DFT results

formula; space group; theory; effective longitudinal optical phonon frequency [meV]
layered LiCoO2; R-3m; r²SCAN+U; 73
orthorhombic Th2O9P2; Cmce; r2SCAN meta-GGA; 65
orthorhombic CaZn2WN4 (calcium zinc tungsten nitride); Pmn21; r2SCAN meta-GGA; 64
double perovskite HfMgLa2O6; -; r2SCAN meta-GGA; 66
orthorhombic Be2PN3; Cmc21; r2SCAN meta-GGA; 130
Au3ScO6; P-1; r2SCAN meta-GGA; 47
tetragonal BaLa2PtO5 (barium lanthanum platinum oxide); P4/mbm; r2SCAN meta-GGA; 44
orthorhombic RbAuTe (rubidium gold telluride); Pmma; r²SCAN+rVV10 and r²SCAN; 11
trigonal CuYSeS; P3m1; r2SCAN meta-GGA; 31
monoclinic SmEr3S6 (samarium erbium sulfide); P21/m; r2SCAN meta-GGA; 37
orthorhombic Ba2MgS3 (barium magnesium sulfide); Pnma; r²SCAN+rVV10 and r²SCAN; 33
tetragonal ZrTiSnO6 (zirconium titanium tin oxide); P42nm; r2SCAN meta-GGA; 82
hexagonal W3Se4S2; P-6m2; r²SCAN+rVV10 and r²SCAN; 32
MgZnO2; Pna21; r2SCAN meta-GGA; 77
RbSm2CuS4; Cmcm; r2SCAN meta-GGA; 32
B6O; Cmcm; r2SCAN meta-GGA; 123
tetragonal Ca4Sb2S; I-42d; r²SCAN+rVV10 and r²SCAN; 22
monoclinic BaV2O6 (barium vanadium oxide); C2/m; r2SCAN meta-GGA; 53
orthorhombic CuBSe2; Pna21; r2SCAN meta-GGA; 46
Lu15ScO24; C2; r2SCAN meta-GGA; 70
monoclinic In2Se2S; C2/m; r²SCAN+rVV10 and r²SCAN; 28
orthorhombic HgO; -; r²SCAN+rVV10 and r²SCAN; 37
rhombohedral Ag3SF; R3; r2SCAN meta-GGA; 19
Ag2MgSiTe4; I-42m; r²SCAN+rVV10 and r²SCAN; 29